Computed values

tetragonal ZrAu<sub>2</sub>Al<sub>2</sub> (P4/nmm), (100) facet, film thickness 4.1 Å / HISS (remark: doubtful: it includes the strain energy of another functional's geometry) / surface energy: 1.36 J/m2
cubic NpH<sub>2</sub> (Fm-3m), (111) facet, film thickness 5.9 Å / DFT-PBEsol (remark: not the ground state) / surface energy: 1.09 J/m2
L10 FeNi (P4/mmm), (110) surface, 8.7 Å film / SevenNet-0 (machine-learned potential) / surface energy: 2.08 J/m2
rhombohedral Pt<sub>2</sub>NiSi<sub>4</sub> (R-3m), (11-20) facet, film thickness 9.4 Å / DFT-r2SCAN / surface energy: 1.38 J/m2
Sc2RuNi (Fm-3m), (110) surface, 6.7 Å film / HISS (remark: doubtful: it includes the strain energy of another functional's geometry) / surface energy: 1.96 J/m2
Ti2Pt (I4/mmm), (100) surface, 11.0 Å film / EAM (force field) / surface energy: 1.81 J/m2
tetragonal Sr<sub>2</sub>CaAu<sub>2</sub> (P4/mbm), (100) facet, film thickness 12.1 Å / DFT-HSE06 (remark: doubtful: it includes the strain energy of another functional's geometry) / surface energy: 0.60 J/m2
tetragonal MoIr<sub>2</sub>Co (I4/mmm), (100) facet, film thickness 5.7 Å / r2SCAN+rVV10 (remark: doubtful: it includes the strain energy of another functional's geometry) / surface energy: 3.66 J/m2